DFT results

compound; space group; functional; remark; crystallographic density D_x [g cm⁻³]; measured
Fe6 Ga1 Si1; P4/mmm, No. 123; r2SCAN meta-GGA; elastically unstable; 7.65; -
Ca2PtGa10; I4/mmm; r2SCAN meta-GGA; -; 6.47; -
KMgAsO4·6H2O; Pmn21; r2SCAN+rVV10; -; 2.14; -
Pt1 Y8; P6̄2m, No. 189; r2SCAN meta-GGA; -; 5.49; -
Mg2 Mn1 N4 Ta1; P2/m, No. 10; r2SCAN meta-GGA; -; 6.97; -
Al1 Rh1 Ru1 Ta1; F4̄3m, No. 216; r2SCAN meta-GGA; -; 11.6; -
cubic Nb₃Sn; -; r2SCAN meta-GGA; -; 8.85; density 8.92 g/cm³
Ti2 Zr1; Cmcm, No. 63; r2SCAN meta-GGA; elastically unstable; 5.35; -
Rb3Sr(BO3)2; P-3m1; r2SCAN meta-GGA; elastically unstable; 3.61; -
Ga1 S8 W4; F4̄3m, No. 216; r2SCAN meta-GGA; -; 7.58; -
Sn3(PO4)2; C2/c; r2SCAN meta-GGA; -; 4.38; Sn3(PO4)2 (amorphous): density 3.823 g/cm³ (290 K)
Cr3 Ga1 Se5; C2/m, No. 12; r2SCAN meta-GGA; -; 5.15; -
Bi3 O7 Ru1; C222₁, No. 20; r2SCAN meta-GGA; -; 8.90; -
B3 H16 Li3 N2; P2₁, No. 4; r2SCAN meta-GGA; -; 0.82; -
Fe2 U1 Zn20; Fd3̄m, No. 227; r2SCAN meta-GGA; -; 8.09; -
Au1 Cu4 La2 Sn3; P4̄m2, No. 115; r2SCAN meta-GGA; -; 8.62; -